formula; space group; system; method; result; expt.
Be₂SiS₂Cl₄; Ibam; -; r2SCAN; "ρ 1.87 g cm⁻³; decomposition energy (negative if stable) 13 meV per atom; atomisation energy per atom 3.94 eV/atom"; -
V₃O; C2/m; -; PBEsol; "ρ 6.43 g cm⁻³; decomposition energy (negative if stable) 20 meV per atom; D(EF) 0.48 per eV per atom"; -
trigonal trimagnesium diantimonide; -; no spin; r2SCAN+rVV10; "ρ 4.05 g cm⁻³; atomisation energy per atom 2.69 eV/atom"; Mg3Sb2 (α, P-3m1): density 4.088 g/cm³
InSbO₂F₄; P2₁/c; -; r2SCAN+rVV10; "ρ 5.58 g cm⁻³; decomposition energy (negative if stable) 17 meV per atom; atomisation energy per atom 4.13 eV/atom"; -
Sn₄As₃; R-3m; -; r2SCAN+rVV10; "ρ 6.66 g cm⁻³; decomposition energy (negative if stable) -7 meV per atom; atomisation energy per atom 3.38 eV/atom; D(EF) 0.26 per eV per atom"; -
Hf₅Ta₂N₁₀; C2/m; -; r2SCAN; "ρ 9.35 g cm⁻³; decomposition energy (negative if stable) 149 meV per atom; atomisation energy per atom 7.16 eV/atom"; -
Zr4Ge4Sb3As; P4mm; -; r2SCAN; "ρ 7.34 g cm⁻³; decomposition energy (negative if stable) 42 meV per atom; atomisation energy per atom 4.73 eV/atom; D(EF) 0.32 per eV per atom"; -
PbV₂O₇; P-1; -; r2SCAN+U; ρ 4.05 g cm⁻³; -